## beta-calcium tetraborate, lithium replacing calcium
r2SCAN with HSE06 band edges results
remark: further charges may be stable
number of unpaired electrons in the 0 charge state: 1
number of unpaired electrons in the -1 charge state: 0.00

## CoSbS3 (Pnma)
r2SCAN with HSE06 band edges results
remark: only lower bounds
Fermi-level limit for hole doping measured upward from the top of the valence band: 0.20 eV
n-type pinning energy below the conduction band minimum: 0.15 eV